formula & space group & functional & remark & result \\
\hline
Sc4AsSeS2 & No. 10 & DFT-r2SCAN & - & average Sc Bader charge 1.63 e; average As Bader charge -1.80 e; average Se Bader charge -1.45 e; average S Bader charge -1.64 e \\
Pt2PdNi & No. 123 & DFT-r2SCAN & metallic, and in good metals electrons carry most of the heat & bulk-to-shear modulus ratio 2.53; speed of longitudinal sound waves 4.64 km/s; speed of sound (transverse waves) 2.36 km/s; Debye sound velocity v_D 2.65 km/s; Debye temp. 326 K; κ_min 0.89 W/(m K) \\
BiGaMg14 & No. 187 & DFT-r2SCAN & - & electric field gradient V_zz at Bi 18.6 ×10²¹ V/m²; Bi quadrupolar asymmetry parameter η_Q 0.00; magnitude of the Bi quadrupole coupling constant 190 MHz; highest zero-field quadrupole resonance frequency of the Bi nuclei 31.6 MHz \\
AuAgTi2 & No. 51 & DFT-r2SCAN & - & ΔE_f -0.26 eV atom⁻¹ \\
C16H14Ag4I5N & No. 7 & r2SCAN+rVV10 & - & energy above the convex hull 132 meV per atom; cohesive energy (E_coh) 4.60 eV atom⁻¹; density 3.66 g/cc; formation enthalpy with spin-orbit coupling -0.074 eV atom⁻¹ \\
Ti4NbRu3 & Pmmm & DFT-r2SCAN & - & ΔE_f -0.58 eV atom⁻¹ \\
RhInMgO4 & No. 91 & DFT-r2SCAN & - & shear modulus G 52.5 GPa; modulus of elasticity in tension 143 GPa; lateral contraction ratio ν 0.36; density 6.23 g/cc; incompressibility K 177 GPa; universal anisotropic index 0.77 \\
Pd6ZrSi4 & No. 187 & DFT-r2SCAN & - & average Bader volume of Zr 14.8 Å³; average Bader volume of Pd 16.7 Å³; average Bader volume of Si 12.2 Å³ \\
Y2SiAs & Cmcm & DFT-r2SCAN & - & volume per atom 23.4 Å³/atom \\
Bi2Mg2NaCs & No. 99 & r2SCAN+rVV10 & - & electron DOS effective mass 0.10 m_0; effective conduction band density of states (300 K) 8.2e+17 per cm³; energy separation to the next conduction band 0.97 eV; hole effective mass m_p* 0.49 m_0; density of states effective mass of holes 2.5 m_0; effective density of states for holes at T = 300 K 1e+20 per cm³ \\
IrTlCl6 & No. 166 & r2SCAN+rVV10 & - & electron effective mass in the ab plane 13 m_0; conduction-band effective mass along c 0.91 m_0 \\
AlPt2Y & No. 194 & DFT-r2SCAN & - & ħω_p 4.92 eV; v_F,rms 5.90 ×10⁵ m/s; ρλ 13.4 ×10⁻¹⁶ Ω m²; minimum plasma frequency 4.49 eV; maximum plasma frequency 5.12 eV; product of bulk resistivity and mean free path (ρ_0λ) along the optimal axis 13.0 ×10⁻¹⁶ Ω m² \\
Ga5Mg & No. 8 & DFT-r2SCAN & - & electric field gradient V_zz at Mg 0.34 ×10²¹ V/m²; Mg quadrupolar asymmetry parameter η_Q 0.57; magnitude of the Mg quadrupole coupling constant 1.63 MHz; highest zero-field quadrupole resonance frequency of the Mg nuclei 0.463 MHz \\
In4HgP4S & No. 160 & GW (G0W0 from r2SCAN) & - & theoretical E_g^dir 1.18 eV; quasiparticle residue at the top of the valence band 0.75; CBM quasiparticle weight Z 0.77; theoretical band gap with SOC 1.15 eV; theoretical SOC-corrected minimum direct gap 1.15 eV \\
In4Mg4Sr3 & No. 71 & DFT-r2SCAN & - & 4d-projected local density of states at the Fermi level per eV per strontium atom 0.63; 5s-projected local density of states at the Fermi level per eV per indium atom 0.018; 5p-projected local density of states at the Fermi level per eV per indium atom 0.94 \\
FeRh4Ga3 & P4/mmm & DFT-r2SCAN & - & Rh–Ga nearest-neighbor distance 2.59 Å; Fe–Rh nearest-neighbor distance 2.60 Å \\